Simulation summary

formula & case & theory & remark & result \\
\hline
AlI₄* on Al-terminated θ-CuAl₂(001) & - & rev-vdW-DF2 & an adsorbate has partly split; some starts fell apart, so it may be short-lived & shortest adsorbate-surface Al-Al bond length 2.54 Å; shortest adsorbate-to-substrate I–Al bond distance 2.72 Å; d_max(Al-I) within the adsorbate 3.07 Å \\
Al(Me-amd)(CH3)2 adsorbed on Al/Sc-terminated Al3Sc(111) & Me-amd: N,N'-dimethylacetamidinate & rev-vdW-DF2 & - & shortest adsorbate-surface Al-Al bond length 2.85 Å; shortest adsorbate-to-substrate Al–Sc bond distance 3.06 Å; shortest adsorbate-to-substrate N–Sc bond distance 2.40 Å; shortest adsorbate-to-substrate N–Al bond distance 2.00 Å; d_max(Al-C) within the adsorbate 2.00 Å; internal Al-N bond length of the adsorbate 2.06 Å \\
AlI on Al-terminated Al₃Ta(110) & - & rev-vdW-DF2 & the surface itself rearranges; some starts fell apart, so it may be short-lived & shortest adsorbate-surface Al-Al bond length 2.48 Å; shortest adsorbate-to-substrate Al–Ta bond distance 2.63 Å; shortest adsorbate-to-substrate I–Al bond distance 3.11 Å; internal Al-I bond length of the adsorbate 2.62 Å \\
AlH(Me-amd) adsorbed on Al-terminated RuAl(100) & Me-amd: N,N'-dimethylacetamidinate & rev-vdW-DF2 & some starts fell apart, so it may be short-lived & shortest adsorbate-surface Al-Al bond length 2.54 Å; shortest adsorbate-to-substrate Al–Ru bond distance 2.94 Å; shortest adsorbate-to-substrate N–Al bond distance 2.06 Å; shortest adsorbate-to-substrate H–Al bond distance 1.76 Å; internal Al-N bond length of the adsorbate 2.06 Å; d_max(C-N) within the adsorbate 1.48 Å \\
atomic Al adsorbed on Al-terminated Al3Ti(110) & - & rev-vdW-DF2 & - & shortest adsorbate-surface Al-Al bond length 2.64 Å \\
Al(C2H5)Cp adsorbed on Al-terminated γ-TiAl(110) & - & rev-vdW-DF2 & some starts fell apart, so it may be short-lived & shortest adsorbate-surface Al-Al bond length 2.61 Å; shortest adsorbate-to-substrate Al–Ti bond distance 2.65 Å; shortest adsorbate-to-substrate C–Al bond distance 2.51 Å; d_max(Al-C) within the adsorbate 2.18 Å; longest C-C bond length in the adsorbate 1.53 Å \\